Computed values

When migration of the palladium interstitial in 3C-SiC (path: the lowest for long-range travel, charge +1) is calculated with r²SCAN (remark: not checked against measurements), the E$_{m}$(ΔV/V$_{0}$ = -1.5%, hydrostatic strain) is 1.507 eV, the E$_{m}$(ΔV/V$_{0}$ = +1.5%, hydrostatic strain) is 1.485 eV, the migration energy at -2% biaxial strain in the (001) plane for the most favorable orientation is 1.375 eV, the migration energy at +2% biaxial strain in the (001) plane for the most favorable orientation is 1.368 eV, the activation energy for migration in the most favorable orientation, uniaxially stressed along [110] to -1% strain is 1.475 eV and the activation energy for migration in the most favorable orientation, uniaxially stressed along [110] to +1% strain is 1.446 eV.
We ran PBEsol on tantalum-vacancy-assisted migration of tantalum-site tungsten in WC-type TaN (path: the lowest for long-range travel along one line) (remark: a rival form or path lies close; not checked against measurements) and found that its E$_{m}$(ΔV/V$_{0}$ = -1.5%, hydrostatic strain) is 3.949 eV, its E$_{m}$(ΔV/V$_{0}$ = +1.5%, hydrostatic strain) is 3.740 eV, its E$_{m}$ at -2% biaxial (001) in-plane strain is 3.985 eV, its E$_{m}$ at +2% biaxial (001) in-plane strain is 3.595 eV, its activation energy for migration in the most favorable orientation, uniaxially stressed along [100] to -1% strain is 3.761 eV and its activation energy for migration in the most favorable orientation, uniaxially stressed along [100] to +1% strain is 3.747 eV.
We ran PBEsol on gold-vacancy-assisted migration of gold-site tantalum in Au (path: the lowest for long-range travel) (remark: this method missed its lab check) and found that its E$_{m}$(ΔV/V$_{0}$ = -1.5%, hydrostatic strain) is 1.971 eV, its E$_{m}$(ΔV/V$_{0}$ = +1.5%, hydrostatic strain) is 1.870 eV, its migration energy at -2% biaxial strain in the (111) plane for the most favorable orientation is 1.944 eV, its migration energy at +2% biaxial strain in the (111) plane for the most favorable orientation is 1.886 eV, its activation energy for migration in the most favorable orientation, uniaxially stressed along [100] to -1% strain is 1.892 eV and its activation energy for migration in the most favorable orientation, uniaxially stressed along [100] to +1% strain is 1.848 eV.
When silver-vacancy-assisted migration of silver-site vanadium in Ag (path: the lowest for long-range travel) is calculated with PBEsol (remark: a rival form or path lies close; this method missed its lab check), the E$_{m}$(ΔV/V$_{0}$ = -1.5%, hydrostatic strain) is 0.915 eV, the E$_{m}$(ΔV/V$_{0}$ = +1.5%, hydrostatic strain) is 0.859 eV, the migration energy at -2% biaxial strain in the (111) plane for the most favorable orientation is 0.918 eV, the migration energy at +2% biaxial strain in the (111) plane for the most favorable orientation is 0.815 eV, the activation energy for migration in the most favorable orientation, uniaxially stressed along [100] to -1% strain is 0.859 eV and the activation energy for migration in the most favorable orientation, uniaxially stressed along [100] to +1% strain is 0.825 eV.